Q: What does GGA-PBEsol give for strontium sodium gold oxide (Sr$_{2}$NaAuO$_{4}$) (P4/mmm)?
A: The formation energy per atom is -1.87 eV per atom.